Simulation summary

With r2SCAN meta-GGA, we obtain for an O atom (bonded to 1 Ga and 2 Zn; 2.50 Å from the defect) at interstitial H (charge -1; as H on metal; nearest metals Ga at 1.7 Å, Zn at 1.8 Å, Ga at 2.2 Å, Zn at 3.0 Å and Ga at 3.1 Å) in amorphous GaZnO_x (Ga/Zn = 2/1) (remark: such values missed their lab check; a learned potential made the glass; usually not the lowest form at this charge; the sign means little, as η is near 1) a ¹⁷O NMR quadrupolar coupling parameter C_Q of 4.90 MHz and an electric field gradient asymmetry parameter of 0.99.
Calculations on an O atom (bonded to 2 Ga and 1 Zn; to 2 Ga and 2 Zn without the defect; 3.23 Å from the defect) at an O vacancy (charge +2; the missing O was bonded to 2 Ga and 2 Zn; nearest metals Zn at 2.1 Å, Ga at 2.5 Å, Zn at 2.5 Å, Ga at 3.3 Å and Ga at 3.3 Å) in amorphous 1:3:6 indium-gallium-zinc oxide with HSE06 on r²SCAN geometries (remark: such values missed their lab check; a learned potential made the glass; includes a lasting rearrangement of the glass) yield a ¹⁷O NMR quadrupolar coupling parameter C_Q of 5.43 MHz.
With r2SCAN meta-GGA, we obtain for an O atom (bonded to 1 In, 1 Ga and 1 Zn; 3.99 Å from the defect) at an O vacancy holding two H (charge +2; as one H on metal and a hydroxyl; the missing O was bonded to 2 In and 2 Zn; nearest metals In at 2.1 Å, In at 2.2 Å, Zn at 2.6 Å, Zn at 3.1 Å and Zn at 3.2 Å) in amorphous 2:1:3 indium-gallium-zinc oxide (remark: such values missed their lab check; a learned potential made the glass) a ¹⁷O NMR quadrupolar coupling parameter C_Q of 5.65 MHz and an electric field gradient asymmetry parameter of 0.32.
Calculations on an O atom (bonded to 2 Ga and 1 Zn; 3.00 Å from the defect) at an O vacancy holding one H (charge +1; as H on metal; the missing O was bonded to 3 Ga; nearest metals Ga at 1.8 Å, Ga at 2.1 Å, Ga at 2.9 Å, Ga at 3.1 Å and Ga at 3.7 Å) in amorphous GaZnO_x (Ga/Zn = 5/1) with HSE06 on r²SCAN geometries (remark: such values missed their lab check; a learned potential made the glass; includes a lasting rearrangement of the glass) yield a ¹⁷O NMR quadrupolar coupling parameter C_Q of 5.92 MHz.
With HSE06 on r²SCAN geometries, we obtain for an O atom (bonded to 2 In and 1 Ga; 3.34 Å from the defect) at an O vacancy (charge +2; the missing O was bonded to 3 Ga; nearest metals Ga at 1.9 Å, Ga at 2.2 Å, Ga at 2.6 Å, In at 2.8 Å and Ga at 3.1 Å) in amorphous InGaO_x (In/Ga = 1/2) (remark: such values missed their lab check; a learned potential made the glass; includes a lasting rearrangement of the glass) a ¹⁷O NMR quadrupolar coupling parameter C_Q of 4.67 MHz.
Calculations on an O atom (bonded to 4 In at 2.10 to 2.33 Å) in amorphous InGaO_x (In/Ga = 3/1) (defect-free, quenched sample 6) with LAK on r²SCAN geometries (remark: such values missed their lab check; a learned potential made the glass) yield a ¹⁷O NMR quadrupolar coupling parameter C_Q of 1.46 MHz.
Calculations on an O atom (bonded to 4 In; 2.82 Å from the defect) at an O vacancy holding one H (charge -1; as H on metal; the missing O was bonded to 3 In; nearest metals In at 1.7 Å, In at 1.9 Å, In at 2.2 Å, In at 3.3 Å and In at 3.7 Å) in amorphous In-Zn oxide (In:Zn = 2:1) with r2SCAN meta-GGA (remark: such values missed their lab check; a learned potential made the glass; it may ionize in a larger cell; metals trap two of the electrons, and in HSE06 such forms are almost never as stable as charge +1) yield a ¹⁷O NMR quadrupolar coupling parameter C_Q of 2.76 MHz and an electric field gradient asymmetry parameter of 0.70.
Calculations on an O atom (bonded to 3 Ga; 3.94 Å from the defect) at interstitial H (charge +1; as a hydroxyl; nearest metals Zn at 2.3 Å, Ga at 2.3 Å, Zn at 2.8 Å, Ga at 2.9 Å and Ga at 3.0 Å) in amorphous 1:3:2 indium-gallium-zinc oxide with r2SCAN meta-GGA (remark: such values missed their lab check; a learned potential made the glass; includes a lasting rearrangement of the glass) yield a ¹⁷O NMR quadrupolar coupling parameter C_Q of 6.43 MHz and an electric field gradient asymmetry parameter of 0.24.
Calculations on an O atom (bonded to 2 In and 2 Zn; 2.63 Å from the defect) at an O vacancy (charge +2; the missing O was bonded to 4 Zn; nearest metals Zn at 2.0 Å, Zn at 2.1 Å, Zn at 2.3 Å, Zn at 2.5 Å and Zn at 3.5 Å) in amorphous InZnO_x (In/Zn = 1/2) with LAK on r²SCAN geometries (remark: such values missed their lab check; a learned potential made the glass; includes a lasting rearrangement of the glass) yield a ¹⁷O NMR quadrupolar coupling parameter C_Q of -1.79 MHz.
With LAK on r²SCAN geometries, we obtain for an O atom (bonded to 1 In and 2 Ga at 1.81 to 2.16 Å) in amorphous 2:3:1 indium-gallium-zinc oxide (defect-free, quenched sample 4) (remark: such values missed their lab check; a learned potential made the glass) a ¹⁷O NMR quadrupolar coupling parameter C_Q of 3.90 MHz.
Calculations on an O atom (bonded to 1 In, 1 Ga and 1 Zn; 2.75 Å from the defect) at interstitial H (charge +1; as a hydroxyl; nearest metals Zn at 2.4 Å, Zn at 2.4 Å, Zn at 2.7 Å, In at 2.8 Å and Ga at 2.9 Å) in a-InGaZnO4 at a low density of 5.24 g/cm³ with LAK on r²SCAN geometries (remark: such values missed their lab check; a learned potential made the glass; includes a lasting rearrangement of the glass) yield a ¹⁷O NMR quadrupolar coupling parameter C_Q of 4.60 MHz.
With LAK on r²SCAN geometries, we obtain for an O atom (bonded to 1 In and 3 Zn; 3.21 Å from the defect) at an O vacancy holding one H (charge +1; as H on metal; the missing O was bonded to 4 Zn; nearest metals Zn at 1.9 Å, Zn at 2.0 Å, Zn at 2.2 Å, Zn at 2.3 Å and Zn at 2.7 Å) in amorphous In-Zn oxide (In:Zn = 1:5) (remark: such values missed their lab check; a learned potential made the glass; the sign means little, as η is near 1) a ¹⁷O NMR quadrupolar coupling parameter C_Q of 2.40 MHz.
With HSE06 on r²SCAN geometries, we obtain for an O atom (bonded to 2 Ga and 2 Zn; 3.06 Å from the defect) at an O vacancy holding two H (charge +2; as one H on metal and a hydroxyl; the missing O was bonded to 4 Zn; nearest metals Zn at 1.8 Å, Zn at 1.9 Å, Zn at 2.1 Å, Zn at 2.4 Å and Zn at 3.4 Å) in amorphous GaZnO_x (Ga/Zn = 1/2) (remark: such values missed their lab check; a learned potential made the glass) a ¹⁷O NMR quadrupolar coupling parameter C_Q of 2.11 MHz.
Calculations on an O atom (bonded to 2 In and 1 Ga at 1.84 to 2.13 Å) in amorphous InGaO_x (In/Ga = 2/1) (defect-free, quenched sample 8) with r²SCAN with semicore states (remark: such values missed their lab check; a learned potential made the glass) yield a ¹⁷O NMR quadrupolar coupling parameter C_Q of 6.15 MHz.
Calculations on an O atom (neighbours Zn at 1.94 Å (which has 3 O), Zn at 2.01 Å (4 O), Zn at 2.02 Å (4 O), Zn at 2.15 Å (4 O); 1.52 Å from the defect) at an O vacancy (charge +2; the missing O was bonded to 4 Zn; nearest metals Zn at 1.8 Å, Zn at 1.9 Å, Zn at 2.0 Å, Zn at 2.1 Å and Zn at 3.0 Å) in amorphous InZnO_x (In/Zn = 1/3) with HSE06 on r²SCAN geometries (remark: such values missed their lab check; a learned potential made the glass) yield a ¹⁷O NMR quadrupolar coupling parameter C_Q of 2.16 MHz and an electric field gradient asymmetry parameter of 0.34.
Calculations on an O atom (bonded to 3 Ga at 1.81 to 1.94 Å) in amorphous In-Ga-Zn oxide (In:Ga:Zn = 1:4:1) (defect-free, quenched sample 4) with r²SCAN with semicore states (remark: such values missed their lab check; a learned potential made the glass) yield a ¹⁷O NMR quadrupolar coupling parameter C_Q of 6.62 MHz.
Calculations on an O atom (bonded to 3 In, 1 Ga and 1 Zn at 2.09 to 2.29 Å) in amorphous 3:1:1 indium-gallium-zinc oxide (defect-free, quenched sample 7) with LAK on r²SCAN geometries (remark: such values missed their lab check; a learned potential made the glass) yield a ¹⁷O NMR quadrupolar coupling parameter C_Q of 1.38 MHz.
Calculations on an O atom (bonded to 2 Ga and 1 Zn; to 2 Ga and 2 Zn without the defect; 3.48 Å from the defect) at an O vacancy holding one H (charge -1; as H on metal; the missing O was bonded to 2 Ga and 1 Zn; nearest metals Ga at 1.8 Å, Ga at 1.8 Å, Zn at 2.4 Å, Zn at 3.0 Å and Zn at 3.3 Å) in amorphous Ga-Zn oxide (Ga:Zn = 1:1) with LAK on r²SCAN geometries (remark: such values missed their lab check; a learned potential made the glass; metals trap two of the electrons) yield a ¹⁷O NMR quadrupolar coupling parameter C_Q of 4.83 MHz.
Calculations on an O atom (bonded to 4 Zn at 1.93 to 1.97 Å) in amorphous GaZnO_x (Ga/Zn = 1/5) (defect-free, quenched sample 7) with r²SCAN with semicore states (remark: such values missed their lab check; a learned potential made the glass) yield a ¹⁷O NMR quadrupolar coupling parameter C_Q of 1.05 MHz.
With HSE06 on r²SCAN geometries, we obtain for an O atom (bonded to 3 Ga; 2.67 Å from the defect) at interstitial H (charge -1; as H on metal; nearest metals Ga at 1.6 Å, Zn at 1.8 Å, Ga at 2.9 Å, Ga at 3.2 Å and In at 3.4 Å) in amorphous 3:2:1 indium-gallium-zinc oxide (remark: such values missed their lab check; a learned potential made the glass; usually not the lowest form at this charge) a ¹⁷O NMR quadrupolar coupling parameter C_Q of 6.48 MHz.
Calculations on an O atom (bonded to 2 Ga and 1 Zn at 1.81 to 2.01 Å) in amorphous 1:2:1 indium-gallium-zinc oxide (defect-free, quenched sample 6) with LAK on r²SCAN geometries (remark: such values missed their lab check; a learned potential made the glass) yield a ¹⁷O NMR quadrupolar coupling parameter C_Q of 4.75 MHz.
With HSE06 on r²SCAN geometries, we obtain for an O atom (bonded to 3 In; to 4 In without the defect; 3.45 Å from the defect) at an O vacancy holding one H (charge +1; as H on metal; the missing O was bonded to 2 In and 1 Zn; nearest metals Zn at 1.9 Å, In at 2.2 Å, In at 2.5 Å, Zn at 3.2 Å and In at 3.2 Å) in amorphous InZnO_x (In/Zn = 5/1) (remark: such values missed their lab check; a learned potential made the glass) a ¹⁷O NMR quadrupolar coupling parameter C_Q of 4.86 MHz.
Calculations on an O atom (bonded to 3 Ga at 1.84 to 1.88 Å) (the higher in coupling of 2 such) in amorphous In-Ga oxide (In:Ga = 1:5) (defect-free, quenched sample 6) with r²SCAN with semicore states (remark: such values missed their lab check; a learned potential made the glass) yield a ¹⁷O NMR quadrupolar coupling parameter C_Q of 6.20 MHz.
With HSE06 on r²SCAN geometries, we obtain for an O atom (bonded to 4 In; 2.66 Å from the defect) at an O vacancy holding one H (charge +1; as H on metal; the missing O was bonded to 3 In; nearest metals In at 2.1 Å, In at 2.2 Å, In at 2.3 Å, In at 3.1 Å and In at 3.2 Å) in amorphous In2O3 (a-In2O3) (remark: such values missed their lab check; a learned potential made the glass) a ¹⁷O NMR quadrupolar coupling parameter C_Q of 1.88 MHz.